First-principles data

one Ru atom on free-standing monolayer 1T-HfS2 with one S vacancy in the upper face by RPBE on r2SCAN+rVV10 geometries (remark: not checked against measurements; assumes that the spin changes freely) -> penetration barrier from above, relative to the landing site 1.60 eV, crossing barrier from the lower face to the upper face, with the landed adatom as initial state 2.08 eV
Pt single atom on pristine 1T-phase TiS2 monolayer, free-standing by RPBE on r2SCAN+rVV10 geometries (remark: not checked against measurements) -> cross-layer diffusion barrier starting at the landing site 1.94 eV
free-standing monolayer 1H-MoS2 with one Nb_Mo substitutional defect and one adsorbed Cr atom by r2SCAN+rVV10 (remark: not checked against measurements; assumes that the spin changes freely) -> cross-layer diffusion barrier starting at the landing site 4.22 eV
one Ir atom on free-standing monolayer GaSe with one Se vacancy in the upper face by rev-vdW-DF2 on r2SCAN+rVV10 geometries (remark: not checked against measurements; a trap on the path costs more to leave; from below, a trap on the path costs more to leave; assumes that the spin changes freely; leaving the opening costs more) -> penetration barrier from above, relative to the landing site 3.99 eV, crossing barrier from the lower face to the upper face, with the landed adatom as initial state 0.19 eV
one cobalt atom on a free-standing graphene sheet with a single carbon vacancy by rev-vdW-DF2 on r2SCAN+rVV10 geometries (remark: not checked against measurements; leaving the opening costs more) -> cross-layer diffusion barrier starting at the landing site 2.66 eV
one Cs atom on free-standing monolayer 1T-PtS2 with one S vacancy in the upper face by HSE06+rVV10 on r2SCAN+rVV10 geometries (remark: not checked against measurements) -> penetration barrier from above, relative to the landing site 6.69 eV, crossing barrier from the lower face to the upper face, with the landed adatom as initial state 6.46 eV
single Bi adatom on a free-standing pristine 1H-MoTe2 monolayer by RPBE on r2SCAN+rVV10 geometries (remark: not checked against measurements; assumes that the spin changes freely) -> cross-layer diffusion barrier starting at the landing site 1.50 eV
one yttrium atom on free-standing graphene with a single carbon vacancy whose 3 rim atoms are replaced by nitrogen by r2SCAN+rVV10 (remark: not checked against measurements; the highest hop lies on one face, not in the crossing; leaving the opening costs more) -> cross-layer diffusion barrier starting at the landing site 3.24 eV
single Ru adatom on a free-standing pristine 1H-WSe2 monolayer by HSE06+rVV10 on r2SCAN+rVV10 geometries (remark: not checked against measurements; assumes that the spin changes freely) -> cross-layer diffusion barrier starting at the landing site 1.77 eV
one palladium atom on an unsupported 1H-phase MoS2 monolayer with one sulfur vacancy on the upper side by r2SCAN+rVV10 (remark: not checked against measurements) -> penetration barrier from above, relative to the landing site 6.06 eV, crossing barrier from the lower face to the upper face, with the landed adatom as initial state 4.13 eV
lone rhenium (Re) atom on free-standing monolayer h-BN with a six-atom vacancy cluster forming one ring by r2SCAN+rVV10 (remark: not checked against measurements; the atom falls into the opening, which then holds it; leaving the opening costs more) -> cross-layer diffusion barrier starting at the landing site 0.00 eV
single Cs adatom on a free-standing pristine 1H-TaS2 monolayer by rev-vdW-DF2 (remark: not checked against measurements) -> cross-layer diffusion barrier starting at the landing site 12.14 eV